First-principles data

CuGePTe (R3m) by DFT (PBEsol) -> min. optical phonon freq. at Γ (imag. as negative) 50.44 cm^-1